Computed values

r2SCAN+rVV10 predicts that the reaction O-H* + SiH3(NiPr2) → O-SiH2(NiPr2)* + H2 (first ligand exchange) on a-SiO2 slab with a surface OH concentration of 4.1 per nm² (1.45 nm² cell) (remark: not checked against measurements; one patch of a glass that a learned potential made) has an energy of adsorption of the unreacted species (exothermic taken as negative) of -0.95 eV, an E(separated products) − E(separated reactants) of -1.64 eV, an overall reaction energy at the most favourable site found (isolated reactants → isolated products) of -1.76 eV and a reaction energy ΔE from non-interacting reactants to adsorbed products, desorption not included of -1.44 eV.

ωB97M-V//r2SCAN+rVV10 predicts that the etch step Br2(g) → Br (on its neighbour Si) + Br (on the site's own Si), with the surface's Si-Si parted (the first reaction of Br2 near the Si-Si back bond of (*Si)2(*SiH)SiH) on silicon (100)-(2×1) with a single hydrogen on each dimer atom (1.18 nm² cell) (remark: not checked against measurements) has an adsorption energy of the unreacted molecule (negative = exothermic) of -0.21 eV and a reaction energy from the separated reactants to the product of -2.76 eV.